r²SCAN predicts that an In atom (bonded to 5 O; to 6 O without the defect; 1.91 Å from the defect) at an O vacancy holding one H (charge -1; as H on metal; the missing O was bonded to 4 In; nearest metals In at 1.7 Å, In at 1.9 Å, In at 2.2 Å, In at 3.1 Å and In at 3.7 Å) in amorphous multicomponent oxide with In, Ga and Zn cations in a mole ratio of 10:1:1 (remark: such values missed their lab check, which had only other elements; a learned potential made the glass; it may ionize in a larger cell; metals trap two of the electrons, and in HSE06 such forms are almost never as stable as charge +1) has a ¹¹⁵In C_Q of -247 MHz and an EFG asymmetry parameter η of 0.57.

ωB97M-V/C-PCM//B3LYP-D4 predicts that the reaction of Si(OSiH3)(OH)2–OH (model compound for SiO2) with HF and the H3O⁺ ion that cleaves the Si–O linkage in water (3 further explicit waters, etchant at 1 mol/L, its parts already together, associative path) (remark: this method missed its lab check) has a ΔG(separated reactants → reactant complex) at 25 °C of 27.0 kJ/mol, a free energy of activation from the separated reactants to the first transition state at 25 °C (Si–F bond formation with 3 hydrogen transfers) of 72.3 kJ/mol, a ΔG of the adduct intermediate with respect to the separate reactants at 25 °C of 17.8 kJ/mol, a ΔG‡(TS2) with respect to the separated reactants for Si–O bond scission at 25 °C of 22.7 kJ/mol and a Gibbs free energy of the product complex relative to the separated reactants at 25 °C of -10.9 kJ/mol.